monolayer phosphorene on Ti(0001) by r2SCAN+rVV10 (remark: the sheet didn't stay whole) → unrelaxed work of separation 5.610 J/m², spacing 1.742 Å, work function of the contact 4.571 eV, change of vacuum level on adding the sheet -0.116 eV
TaS2/1L-SnO contact by r2SCAN+rVV10 → unrelaxed work of separation 0.259 J/m², spacing 3.436 Å, work function of the contact 6.127 eV, change of vacuum level on adding the sheet -0.686 eV